DFT results

Al7As2Sb5 [R3m], -1% uniaxial strain along [11-20] | HSE | volume 27.3 Å³/atom